LDA run on Ni₂RuSi₂ [I4/mmm] (remark: doubtful: it includes the strain energy of another functional's geometry) finished: E_f = -0.31 eV/atom
r²SCAN+rVV10 run on Si₂C₃ [R3m], at 6 GPa (remark: doubtful: the cells may differ in a second way, such as a distortion that only some of them made, so their differences needn't come from the stated change) finished: volume = 9.1 Å^3/atom
r2SCAN run on Al₃Pt₂ [P-3m1], +1.2% uniaxial strain along [0001] finished: calculated bandgap energy = 0.00 eV
rVV10 run on Mo2Re2S3Te5 [P3m1], at 2 GPa finished: net magnetic moment μ = 0.02 μ_B/atom